First-principles data

HSE06 gives the (Zr_Hf + Nᵢ) complex in m-HfO₂ (charge 0, spin 1/2, about C1 symmetry, nucleus: Hf with 7 O at 2.07 to 2.29 Å and 1 N at 2.21 Å, 2.21 Å from the atom with the most spin) (remark: this charge is never the stable one; the isotropic part lacks core polarization) a ¹⁷⁷Hf isotropic hyperfine parameter a_iso of -11.9 MHz and a ¹⁷⁷Hf dipolar HFC A_dip (A∥ = A_iso + 2A_dip) of -0.20 MHz.